Formula & System & Method & Remark & E$_{a}$ relative to separately adsorbed reactants [eV] \\
\hline
the reaction Mo((CH3)3CN)2(N(CH3)2)2* + O* → Mo(CH3C(CH2)(CH3)N)((CH3)3CN)(N(CH3)2)2* + OH* on Mo(110) precovered with 9.1 O per nm² & 1.75 nm² cell & rev-vdW-DF2 & this method missed its lab check on clean surfaces' barriers; the layer rearranges into a higher form than its reference, and a lower one may exist & 1.74 \\